Calculated properties

Crystal; System; Theory; Remark; Reactive adsorption energy from the gas (negative if exothermic) [eV]
clean anatase TiO2(001) with adsorbed H2O; coverage 0.78 per nm², reacted: split into OH (on Ti) and H (on O), 1 O-H bond opened; ωB97M-V//r2SCAN+rVV10; "not checked against measurements; the real surface's reconstruction is left out"; -2.05